## diffusion of the Si vacancy along the Σ9 (221)[1-10] symmetric tilt grain boundary in fluorite CoSi2
RPBE results
remark: not checked against measurements
migration energy barrier in the [1-10] direction: 1.44 eV
migration energy barrier in the [11-4] direction: 1.75 eV
lowest activation energy for migration along the boundary minus that in the bulk: -0.21 eV
migration barrier in the easiest direction minus the bulk's, plus the segregation energy: -1.43 eV

## palladium silicide (space group P-62m, hexagonal), vacancy-assisted Sn migration, on Pd's site, paired with a vacancy of Pd
PBEsol on r2SCAN geometries results
remark: not checked against measurements; an upper bound; activation energies built on it missed their lab check
activation energy for migration within the (001) plane: 1.51 eV
highest transition-state energy among the impurity hops, referenced to the ground-state impurity–vacancy complex: 0.43 eV